Calculated properties

Ag2NiRhF8 [P2/m], at 300 K
functional: r2SCAN+U
median v_g of heat-carrying phonons along the κ_max direction: 1.8 km/s
median relaxation time of heat-carrying phonons along the highest-κ direction: 1.3 ps

ordered Mg0.5Zn0.5Se [Pna21]
functional: r2SCAN+rVV10
rms displacement of Mg along the a axis at 298 K: 0.121 Å
Mg rms displacement from equilibrium along b, ⟨u_b²⟩^(1/2), at 298 K: 0.119 Å
√⟨u_c²⟩ of Mg at 298 K: 0.124 Å
rms displacement of Zn along the a axis at 298 K: 0.119 Å
Zn rms displacement from equilibrium along b, ⟨u_b²⟩^(1/2), at 298 K: 0.119 Å
√⟨u_c²⟩ of Zn at 298 K: 0.121 Å

RbNbO(SO4)2 [Pnma]
functional: HSE06
high-frequency dielectric constant ε_∞: 2.59
index of refraction: 1.61
birefringence Δn: 0.121
R (below E_g): 0.054
electronic polarizability: 16.3 Å³ per formula unit

Zn2P2S7 [C2], at 300 K
functional: r2SCAN
cutoff frequency for 50% of the phonon heat transport in 100 nm grains: 49 cm^-1
cutoff frequency for 90% of the phonon heat transport in 100 nm grains: 78 cm^-1

ZnPdF6 [R-3], at 300 K
functional: r2SCAN
median mean free path of heat-carrying phonons: 24 nm
median group speed of heat-conducting phonon modes: 2.9 km/s
median relaxation time τ of the heat carriers: 8.0 ps

InAlF6 [P-31c]
functional: r2SCAN
high-frequency dielectric constant ε_∞: 2.15
ionic contribution to the dielectric constant: 3.41
index of refraction: 1.47
birefringence Δn: 0.014
R (below E_g): 0.036
electronic polarizability: 6.35 Å³ per formula unit

Ca2ZnN2 [I4/mmm]
functional: HSE06
high-frequency dielectric constant ε_∞: 5.26
index of refraction: 2.29
birefringence Δn: 0.335
R (below E_g): 0.154
electronic polarizability: 11.2 Å³ per formula unit

KHTeOF4 [P21]
functional: r2SCAN
remark: without LO-TO splitting
highest Γ-point phonon frequency: 3452 cm^-1